{"compound": "a-HfO2 with an OH site density of 6.7 sites/nm²", "system": "Hf(NO3)4 adsorbed on a full inhibitor layer of (dimethylamino)trimethylsilane (bound by SiMe3(NMe2) + H* → SiC3H9* + C2H7N; 2.5 per nm²), 1.19 nm² cell, gas at 10 Pa", "method": "transition-state theory on r2SCAN+rVV10", "remark": "not checked against measurements; it binds more strongly between the inhibitors; one patch of a glass that a learned potential made; rates may be too high at low temperature; with estimated vibrations", "log10 of the equilibrium fractional coverage by the intact molecule at 250 °C, ignoring reactions": -8.2}
{"compound": "pristine W(110)", "system": "methoxo(methyl)bis(methylcyclopentadienyl)hafnium adsorbed on a full inhibitor layer of aniline (bound by aniline → C6H6N* + ½ H2; 2.7 per nm²), less one molecule per cell,, 1.48 nm² cell, gas at 10 Pa", "method": "transition-state theory on r2SCAN+rVV10", "remark": "not checked against measurements; with estimated vibrations", "log10 of the equilibrium fractional coverage by the intact molecule at 250 °C, ignoring reactions": -4.0}
{"compound": "a-SiO2 with an OH site density of 4.1 sites/nm²", "system": "bis(hexafluoroacetylacetonato)copper adsorbed, 2.90 nm² cell, gas at 10 Pa", "method": "transition-state theory on r2SCAN+rVV10", "remark": "not checked against measurements; one patch of a glass that a learned potential made; the slab has a lower form", "log10 of the equilibrium fractional coverage by the intact molecule at 250 °C, ignoring reactions": -2.0}
{"compound": "pristine Ru(10-10)", "system": "HfCl4 adsorbed on a full inhibitor layer of (dimethylamino)trimethylsilane (bound by SiMe3(NMe2) → SiC5H14N* + ½ H2; 2.2 per nm²), less one molecule per cell,, 0.92 nm² cell, gas at 10 Pa", "method": "transition-state theory on optB88-vdW//r2SCAN+rVV10", "remark": "not checked against measurements; its electronic state is in doubt; r2SCAN+rVV10's magnetism here may be an artefact; with estimated vibrations", "log10 of the equilibrium fractional coverage by the intact molecule at 250 °C, ignoring reactions": 0.0}
{"compound": "bare TiN(100)", "system": "MoCl5 adsorbed on a full inhibitor layer of methanesulfonic acid (bound by MeSO3H → CH3SO3* + ½ H2; 5.6 per nm²), 1.78 nm² cell, gas at 10 Pa", "method": "transition-state theory on rev-vdW-DF2//r2SCAN+rVV10", "remark": "not checked against measurements; the adsorbed precursor is ionized, so this holds only at about one per cell; with estimated vibrations", "log10 of the equilibrium fractional coverage by the intact molecule at 400 °C, ignoring reactions": -7.8}
{"compound": "pristine Cu(100)", "system": "tricarbonyl(trimethylenemethane)ruthenium adsorbed on a full inhibitor layer of butanethiol (bound by BuSH → C4H9S* + ½ H2; 5.9 per nm²), 1.01 nm² cell, gas at 10 Pa", "method": "transition-state theory on r2SCAN+rVV10", "remark": "not checked against measurements; with estimated vibrations", "log10 of the equilibrium fractional coverage by the intact molecule at 250 °C, ignoring reactions": -10.9}
{"compound": "OH-terminated disordered RuO2 layer on Ru(0001) at 3.8 OH/nm², modelling native ruthenium oxide", "system": "bis(cyclopentadienyl)ruthenium adsorbed, 1.57 nm² cell, gas at 10 Pa", "method": "transition-state theory on r2SCAN+rVV10", "remark": "not checked against measurements; one patch of a glass that a learned potential made", "log10 of the equilibrium fractional coverage by the intact molecule at 250 °C, ignoring reactions": -2.9}